Q: What does r2SCAN meta-GGA give for a neutral O vacancy in InTaO4 (Pbcn)?
A: The change of the net moment by a vacancy is 0.00 μB.

Task: estimate the r2SCAN meta-GGA result for a neutral vacancy on the nitrogen sublattice (V_N) in Sr3N2 (Ia-3).
Answer: change of the net moment by a vacancy 0.00 μB